| Formula | Symmetry | Method | Remark | Mixing enthalpy with respect to P2/m BaHBr₂ and P2/m BaHCl₂ [meV per atom] |
|---|---|---|---|---|
| BaHBrCl | Pm, monoclinic | HSE06 hybrid DFT | doubtful: it includes the strain energy of another functional's geometry | 11.42 |